compound; case; theory; remark; nuclear quadrupole coupling constant C_Q of ¹⁷O [MHz]; quadrupolar asymmetry parameter η_Q
low-density amorphous structure of InGaZnO₄ at 5.53 grams per cubic centimetre; "O atom (bonded to 3 Ga and 1 Zn; 2.51 Å from the defect) at an O vacancy holding one H (charge -1; as H on metal; the missing O was bonded to 1 In, 1 Ga and 2 Zn; nearest metals Zn at 1.9 Å, Ga at 1.9 Å, In at 2.3 Å, Zn at 2.4 Å and Ga at 3.5 Å)"; r2SCAN; "such values missed their lab check; a learned potential made the glass; it may ionize in a larger cell; metals trap two of the electrons, and in HSE06 such forms are almost never as stable as charge +1"; 4.83; 0.35